DFT results

Compound; System; Method; Remark; Free-surface segregation energy of a solute from a substitutional site in bulk Ru to the Ru fracture surface (negative if bound) [eV]
Cr at the Ru(0001)/O-terminated α-quartz SiO2(0001) coincidence interface; area per solute 0.82 nm², supercell with 13:4 surface cells, rotation angle 13.9°, in-plane strains in SiO2 of -0.9% and -0.9%; r²SCAN; "not checked against measurements; an idealized interface, with no sites tried inside the SiO2; the fracture surfaces are metastable; the bare oxygen-rich face may have a lower form"; -0.31